DFT results

Crystal, Symmetry, Case, Method, Remark, Result
zircon-type hafnium silicate, -, Cu_Si defect, r2SCAN with HSE06 band edges, this method missed its lab check on levels, zero-phonon line (ZPL) for electron capture at q = -1 4.03 eV; structural relaxation energy after a defect of charge -1 captures an electron 0.91 eV; mean phonon energy E_ph for capture of an electron by the -1 charge state 76 meV; lower bound on the electron–phonon coupling strength (Huang–Rhys S) for electron capture at defect charge -1 12.0; classical barrier for electron capture by multiphonon emission at a center of charge -1 2.69 eV; emission linewidth at 300 K for electron capture by the -1 charge state 0.65 eV
zinc-blende GeSi, F-43m, Fe on Ge's site, r2SCAN with HSE06 band edges, this method missed its lab check on levels, "E_ZPL (hole capture, initial charge -1) 0.58 eV"
cubic ordered Mg0.25Zn0.75Se, #215, "Ta_i defect, atomically ordered alloy", DD-RSH-CAM, a lower state may be missing; this method missed its lab check on levels, zero-phonon line (ZPL) for electron capture at q = +3 2.57 eV; structural relaxation energy after a defect of charge +3 captures an electron 0.28 eV; mean phonon energy E_ph for capture of an electron by the +3 charge state 26 meV; lower bound on the electron–phonon coupling strength (Huang–Rhys S) for electron capture at defect charge +3 10.7; classical barrier for electron capture by multiphonon emission at a center of charge +3 4.69 eV; PL band maximum ħω_max for radiative capture of a CBM electron in charge state +3 2.29 eV
C-type lanthanum oxide, -, Ag_i defect, r2SCAN with HSE06 band edges, a lower state may be missing; the carriers may be the host's own, "E_ZPL (hole capture, initial charge -1) 3.73 eV; relaxation energy for hole capture in charge state -1 0.88 eV; ⟨ħω⟩ (h⁺ capture, initial q = -1) 51 meV; lower bound to the Huang-Rhys S factor for hole capture at a centre in charge state -1 17.2; classical barrier ΔE_b for non-radiative hole capture in the -1 charge state 2.32 eV; PL band width W(300 K) for hole capture by the -1 state 0.57 eV"
zircon (ZrSiO4), -, Mn_Si defect, r2SCAN with HSE06 band edges, this method missed its lab check on levels, "E_ZPL (hole capture, initial charge -1) 3.34 eV; relaxation energy for hole capture in charge state -1 1.28 eV; ⟨ħω⟩ (h⁺ capture, initial q = -1) 79 meV; lower bound to the Huang-Rhys S factor for hole capture at a centre in charge state -1 16.2; classical barrier ΔE_b for non-radiative hole capture in the -1 charge state 0.84 eV; PL band width W(300 K) for hole capture by the -1 state 0.78 eV"
ordered inverse spinel zinc orthostannate, #91, Ba_Sn defect, HSE06 hybrid DFT, -, "E_ZPL (hole capture, initial charge -2) 1.70 eV; relaxation energy for hole capture in charge state -2 0.75 eV; ⟨ħω⟩ (h⁺ capture, initial q = -2) 40 meV; lower bound to the Huang-Rhys S factor for hole capture at a centre in charge state -2 18.6; classical barrier ΔE_b for non-radiative hole capture in the -2 charge state 0.30 eV; free-to-bound emission peak (radiative hole capture, initial q = -2) 0.95 eV"
MgZnO2, Pmc21, "Ba on Zn's site, an ordered alloy", DD-RSH-CAM, -, zero-phonon line (ZPL) for electron capture at q = +1 4.01 eV; structural relaxation energy after a defect of charge +1 captures an electron 1.21 eV; mean phonon energy E_ph for capture of an electron by the +1 charge state 51 meV; lower bound on the electron–phonon coupling strength (Huang–Rhys S) for electron capture at defect charge +1 23.5; classical barrier for electron capture by multiphonon emission at a center of charge +1 1.62 eV; PL band maximum ħω_max for radiative capture of a CBM electron in charge state +1 2.80 eV
quartz-type germanium dioxide, -, Pt_i defect, r2SCAN with HSE06 band edges, a lower state may be missing; an unsure finite-size correction; a charge may not be stable, "E_ZPL (hole capture, initial charge +1) 2.87 eV; relaxation energy for hole capture in charge state +1 1.89 eV; ⟨ħω⟩ (h⁺ capture, initial q = +1) 35 meV; lower bound to the Huang-Rhys S factor for hole capture at a centre in charge state +1 53.6; classical barrier ΔE_b for non-radiative hole capture in the +1 charge state 0.13 eV; PL band width W(300 K) for hole capture by the +1 state 0.79 eV"
rhombohedral lanthanum aluminate, #167, C_La defect, r2SCAN with HSE06 band edges, this method missed its lab check on levels, "E_ZPL (hole capture, initial charge -1) 2.82 eV"
BN, F-43m, Pt on B's site, r2SCAN with HSE06 band edges, -, "E_ZPL (hole capture, initial charge -1) 3.80 eV; relaxation energy for hole capture in charge state -1 0.52 eV; ⟨ħω⟩ (h⁺ capture, initial q = -1) 113 meV; lower bound to the Huang-Rhys S factor for hole capture at a centre in charge state -1 4.6; classical barrier ΔE_b for non-radiative hole capture in the -1 charge state 5.11 eV; PL band width W(300 K) for hole capture by the -1 state 0.58 eV"
monoclinic arsenic triselenide, -, Cr_i defect, HSE06 hybrid DFT, a lower state may be missing; this method missed its lab check on levels, "E_ZPL (hole capture, initial charge +1) 1.27 eV; relaxation energy for hole capture in charge state +1 0.19 eV; ⟨ħω⟩ (h⁺ capture, initial q = +1) 17 meV; lower bound to the Huang-Rhys S factor for hole capture at a centre in charge state +1 11.3; classical barrier ΔE_b for non-radiative hole capture in the +1 charge state 1.51 eV; free-to-bound emission peak (radiative hole capture, initial q = +1) 1.08 eV"
ferroelectric lithium niobate, -, Re_Nb defect, DD-RSH-CAM, -, "E_ZPL (hole capture, initial charge +1) 3.47 eV; relaxation energy for hole capture in charge state +1 1.14 eV; ⟨ħω⟩ (h⁺ capture, initial q = +1) 89 meV; lower bound to the Huang-Rhys S factor for hole capture at a centre in charge state +1 12.8; classical barrier ΔE_b for non-radiative hole capture in the +1 charge state 1.20 eV; free-to-bound emission peak (radiative hole capture, initial q = +1) 2.34 eV"
tetragonal hafnium oxide, -, Rh_Hf defect, DD-RSH-CAM, -, zero-phonon line (ZPL) for electron capture at q = 0 4.40 eV; structural relaxation energy after a defect of charge 0 captures an electron 1.10 eV; mean phonon energy E_ph for capture of an electron by the 0 charge state 79 meV; classical barrier for electron capture by multiphonon emission at a center of charge 0 2.49 eV; PL band maximum ħω_max for radiative capture of a CBM electron in charge state 0 3.30 eV; emission linewidth at 300 K for electron capture by the 0 charge state 0.73 eV
cubic ordered Mg0.125Zn0.875Se, #216, "Hf_Mg defect, atomically ordered alloy", DD-RSH-CAM, -, "E_ZPL (hole capture, initial charge +1) 2.13 eV; relaxation energy for hole capture in charge state +1 0.30 eV; ⟨ħω⟩ (h⁺ capture, initial q = +1) 26 meV; lower bound to the Huang-Rhys S factor for hole capture at a centre in charge state +1 11.5; classical barrier ΔE_b for non-radiative hole capture in the +1 charge state 2.82 eV; free-to-bound emission peak (radiative hole capture, initial q = +1) 1.83 eV"
cubic ordered Ga0.25Al0.75P, #215, "Pt_Al defect, atomically ordered alloy", HSE06 hybrid DFT, -, "E_ZPL (hole capture, initial charge -1) 1.22 eV; relaxation energy for hole capture in charge state -1 0.22 eV; ⟨ħω⟩ (h⁺ capture, initial q = -1) 31 meV; lower bound to the Huang-Rhys S factor for hole capture at a centre in charge state -1 7.0; classical barrier ΔE_b for non-radiative hole capture in the -1 charge state 1.13 eV; free-to-bound emission peak (radiative hole capture, initial q = -1) 1.00 eV"
triclinic ordered GeSe0.75S0.25, #2, "Ir_Ge defect, at the 2i position of the ordered alloy, a site surrounded by 1 S and 2 Se atoms at 2.53 Å on average", r2SCAN+rVV10 with HSE06 band edges, a charge may not be stable, zero-phonon line (ZPL) for electron capture at q = 0 0.73 eV; structural relaxation energy after a defect of charge 0 captures an electron 0.29 eV; mean phonon energy E_ph for capture of an electron by the 0 charge state 18 meV; lower bound on the electron–phonon coupling strength (Huang–Rhys S) for electron capture at defect charge 0 16.0; classical barrier for electron capture by multiphonon emission at a center of charge 0 0.17 eV; emission linewidth at 300 K for electron capture by the 0 charge state 0.29 eV
Si2CN4, Aea2, interstitial Fe, r2SCAN with HSE06 band edges, a lower state may be missing, "E_ZPL (hole capture, initial charge 0) 3.04 eV; relaxation energy for hole capture in charge state 0 1.79 eV; ⟨ħω⟩ (h⁺ capture, initial q = 0) 59 meV; classical barrier ΔE_b for non-radiative hole capture in the 0 charge state 0.21 eV; PL band width W(300 K) for hole capture by the 0 state 0.85 eV"
tetragonal lead titanate, -, Pt_Pb defect, DD-RSH-CAM, -, zero-phonon line (ZPL) for electron capture at q = +1 3.44 eV; structural relaxation energy after a defect of charge +1 captures an electron 1.04 eV; mean phonon energy E_ph for capture of an electron by the +1 charge state 72 meV; lower bound on the electron–phonon coupling strength (Huang–Rhys S) for electron capture at defect charge +1 14.5; classical barrier for electron capture by multiphonon emission at a center of charge +1 1.37 eV; PL band maximum ħω_max for radiative capture of a CBM electron in charge state +1 2.39 eV